Calculations on t-HfO2 (space group P42/nmc) with uncompensated vacancies on 3.12% of the O sublattice (constrained to polar-phase (111) (ε_biaxial = +2%), own most stable orientation, Hf32O62 per cell) with r²SCAN+rVV10 (remark: this method missed its lab check; the tetragonal cell is distorted, and is tetragonal only on average) yield a one third of the trace of the static dielectric tensor at fixed strain of 36.1, a static permittivity normal to the film at fixed strain, with its fourfold axis at about 55° to the film's normal of 30.3, a smallest principal component of the clamped static dielectric tensor of 18.7, an intermediate principal value of the clamped static dielectric tensor of 38.2 and an ε_max^S (static, largest principal value) of 51.5.

With DD-PBE0 on HSE06 geometries, we obtain for the N self-interstitial in beta-Si3N4 (charge +2, spin 1/2, about Cs symmetry, nucleus: N with 3 Si at 1.68 to 1.76 Å, 3.35 Å from the atom with the most spin, mean of 2 alike) an isotropic hyperfine parameter A_iso of ¹⁴N of 2.97 MHz, a ¹⁴N anisotropic hyperfine constant b (A∥ = a + 2b) of 1.40 MHz, a ¹⁴N quadrupole coupling constant e²qQ/h of -2.05 MHz and an integrated spin magnetization in the atom's Voronoi volume of 0.023 electrons.

With HSE06, we obtain for V_O near the a-Al2O3/a-InGaZn4O7 interface (at a depth of 2.1 Å in amorphous Al2O3 from interface 2, 3-fold coordinated by Al) (remark: one site in one model) a total spin magnetic moment (q = +2) of 0.00 Bohr magnetons and a nearest Al–Al spacing across the vacancy for q = +2 of 3.28 angstrom.

Calculations on an O atom (in C6H19GaHfN3O2; bonded to H and Ga; accepting an H bond from O) of the adsorbed product of the step Ga-O-H* + Hf(NMe2)4 → Ga-O-Hf(NMe2)3* + HNMe2 (earlier: GaMe3 binds at O-H and loses Me as CH4, then H2O replaces the grafted group's Me with OH, releasing CH4 (twice)) on α-cristobalite SiO2(101) with 4.9 single silanols per nm² (coverage 0.61 per nm²) with r²SCAN+rVV10 (remark: the product may have lower forms) yield an interatomic distance between bonded O and H atoms of 0.96 angstrom, an interatomic distance between bonded O and Ga atoms of 1.80 angstrom, a length of the hydrogen bond accepted from oxygen, measured between H and the acceptor of 1.67 angstrom and a height h above the top non-H atom of the adsorbate-free slab of 1.2 angstrom.

With PBEsol ΔSCF on r²SCAN+rVV10 geometries, we obtain for a surface Hf atom (bonded to 7 O; 1.6 Å below the adsorbate-free surface's top heavy atom) beside intact adsorbed aniline on hydroxylated (-111) surface of monoclinic HfO2 with 2.3 terminal and 2.3 bridging OH groups per nm² (surface coverage 0.76 nm⁻²) (remark: its lab check passed, but had no case like this; less sure for a transition metal in a compound) a ΔBE(Hf 4f7/2) vs. the substrate peak of 0.29 eV.

With optB88-vdW//r²SCAN+rVV10, we obtain for the reaction Ru(C6H6)(chd) → C12H13Ru* + H* (by C-H scission; Ru(C6H6)(chd) = (benzene)(1,3-cyclohexadiene)ruthenium) at a full inhibitor layer of acetic acid (bound by AcOH → C2H3O2* + ½ H2; 7.6 per nm²), less one molecule per cell, on bare Ru(0001) (1.57 nm² cell) (remark: not checked against measurements) an apparent activation energy relative to the separated reactants of 1.98 eV, an activation barrier relative to the adsorbed state of 2.64 eV, a change in transition-state energy due to the inhibitor (inhibited − uninhibited, most favorable site on each) of 4.44 eV and an E(adsorbed products) − E(separated reactants) of 1.53 eV.

Calculations on GeH(SiH3)2-H + HF (Ge-H cleavage in water, SiGe cluster model) (extra explicit H2O: 3, etchant: 1 mol/L, pathway: direct, no adduct) with r²SCAN-D4/SMD//B3LYP-D4 (remark: this method missed its lab check) yield a Gibbs free energy of the reactant complex relative to the separated reactants at 25 °C of 30.2 kJ/mol, a Gibbs energy of activation Δ‡G from separated reactants (germanium–fluorine bond formation, germanium–hydrogen bond cleavage and 4 hydrogen transfers, T = 25 °C) of 130.9 kJ/mol and a relative free energy of the product complex (PC) at 25 °C, with the sum of the isolated reactants set to zero of 26.0 kJ/mol.

With optB88-vdW//rev-vdW-DF2, we obtain for CH3CHCH adsorbed on Si-terminated Mo5Si3(110) (remark: the same calculation in rev-vdW-DF2 missed its lab check) a formation energy relative to CH4(g) and H2(g) of 2.04 eV.